{"compound": "Sn2STe", "space_group": "P4/mmm, tetragonal", "system": "on the lattice of Ge2STe", "method": "DFT (PBE)", "density of states within about 0.2 eV of the Fermi level [states/eV per atom]": 0.173, "mean Fermi velocity [10⁵ m/s]": 5.403}
{"compound": "Hf2Ta3C5", "space_group": "R-3m, rhombohedral", "system": "-1% biaxial strain in the (0001) plane", "method": "DFT-LDA", "density of states within about 0.2 eV of the Fermi level [states/eV per atom]": 0.261}